DFT results

RhCl(CO)2 adsorbed on O-precovered Rh(111) with 9.9 O atoms per nm², 1.01 nm² cell
functional: rev-vdW-DF2
remark: the layer rearranges into a higher form than its reference, and a lower one may exist; the search may have missed a lower arrangement of the layer
shortest bond from adsorbate Rh to surface Rh: 2.85 Å
shortest bond from adsorbate Cl to surface Rh: 2.38 Å
longest Rh-C bond length within the adsorbate: 1.87 Å
C-O bond length within the adsorbate: 1.15 Å
Rh-Cl bond length within the adsorbate: 2.37 Å